Calculated properties

[r²SCAN+D3(BJ)] octafluoronaphthalene (C10F8), at a pressure of 1 GPa (remark: doubtful): hole conductivity effective mass (directional harmonic mean) = 7.272 m₀
[DFT-PBEsol] Li2CP2 in I4/mmm (remark: doubtful): hole conductivity effective mass (directional harmonic mean) = 0.290 m₀